- Cs2SnCdI6 [P4/m]: DFT-LDA hole conductivity effective mass (directional harmonic mean) 0.319 m_0
- HfCl4 [P2/c]: r2SCAN+D3(BJ) (remark: doubtful) hole conductivity effective mass (directional harmonic mean) 1.720 m_0